Calculated properties

rhombohedral Y8PSe4S3 (R-3m, rhombohedral), neutral interstitial C atom (C_i), 32-atom simulation cell by BEEF-vdW → density of states N(E) averaged over approximately E_F ± 0.4 eV 0.379 states/eV per atom
TiAl3-type VPd3 by HSEsol → density of states N(E) averaged over approximately E_F ± 0.4 eV 0.388 states/eV per atom, DOS spin polarization near E_F 13.82 %, highest spin magnetic moment among all atomic sites 1.250 μ_B
orthorhombic RuAgSn4 (Fmmm, orthorhombic), Bi replacing Sn (Bi_Sn), site fraction 1/16 by rMS-RPBEl → density of states N(E) averaged over approximately E_F ± 0.4 eV 0.355 states/eV per atom
cubic NbO (Pm-3m, cubic), Mn replacing Nb (Mn_Nb), site fraction 1/12 by PBEsol → density of states N(E) averaged over approximately E_F ± 0.4 eV 0.389 states/eV per atom, DOS spin polarization near E_F 4.04 %, total magnetization of the cell 2.597 μ_B, highest spin magnetic moment among all atomic sites 2.987 μ_B
ZrRuAl (P31m), Sn substituting for Al, 1 in 9 by MS-PBEl → density of states N(E) averaged over approximately E_F ± 0.4 eV 0.652 states/eV per atom
rhombohedral Y2IrNi3 (R-3m, rhombohedral), neutral Ir vacancy (V_Ir), 24-atom simulation cell by r2SCAN → density of states N(E) averaged over approximately E_F ± 0.4 eV 0.760 states/eV per atom
Rh7Ga (Fm-3m) by HSE06 → density of states N(E) averaged over approximately E_F ± 0.4 eV 0.661 states/eV per atom
Ti2AgAl3 (P3m1), Hf substituting for Ti (site 2 of 2), 1 in 8 by HSE06 → density of states N(E) averaged over approximately E_F ± 0.4 eV 0.446 states/eV per atom
HfZrN2 (P-6m2), Mo substituting for Zr, 1 in 9 by PBEsol → density of states N(E) averaged over approximately E_F ± 0.4 eV 0.272 states/eV per atom
Sc3Cu (Immm), neutral Sc interstitial, 36-atom cell by r2SCAN → density of states N(E) averaged over approximately E_F ± 0.4 eV 1.116 states/eV per atom
full-Heusler FeCo2Ge, Ti replacing Fe (Ti_Fe), site fraction 1/8 by PBEsol → density of states N(E) averaged over approximately E_F ± 0.4 eV 1.121 states/eV per atom, DOS spin polarization near E_F -60.82 %, total magnetization of the cell 39.87 μ_B, highest spin magnetic moment among all atomic sites 2.824 μ_B
rhombohedral Ba6Pt2PdAu (R3, rhombohedral), Cu replacing Pt (Cu_Pt) (site 1 of 2), site fraction 1/6 by r2SCAN+rVV10 → density of states N(E) averaged over approximately E_F ± 0.4 eV 0.592 states/eV per atom
tetragonal Ti2PdSi2 (P4/mbm, tetragonal) by r2SCAN → density of states N(E) averaged over approximately E_F ± 0.4 eV 0.532 states/eV per atom, isotropic shear modulus μ (Hill approximation) 102.6 GPa, E_VRH 255.6 GPa, elastic stiffness c11 301.5 GPa, elastic stiffness c12 106.3 GPa, elastic stiffness c13 117.1 GPa
Ba2Ag4InSn3 (C222), Cd substituting for Sn (5-fold site), 1 in 9 by HSE06 → density of states N(E) averaged over approximately E_F ± 0.4 eV 0.422 states/eV per atom
tetragonal Ag9ZnIn2 (P4/mmm, tetragonal) by r2SCAN+D3(BJ)+SOC → density of states N(E) averaged over approximately E_F ± 0.4 eV 0.289 states/eV per atom
orthorhombic MgAuO2 (Cmmm, orthorhombic) by MS0 → density of states N(E) averaged over approximately E_F ± 0.4 eV 0.238 states/eV per atom